Computed values

We ran r²SCAN+rVV10 on trigonal MgHgSe2 (magnesium mercury selenide) (P3m1) and found that its ΔHf is -0.83 eV per atom.
We ran DFT (r2SCAN) on tetragonal calcium pernitride (I4/mmm) and found that its ΔHf is -0.65 eV per atom.
When monoclinic Ca5Si2N6 (C2/c) is calculated with DFT (r2SCAN), the ΔHf is -1.35 eV per atom.
We ran DFT (r2SCAN) on orthorhombic Ba3CrO6 (barium chromium oxide) (Cmc21) and found that its ΔHf is -2.64 eV per atom.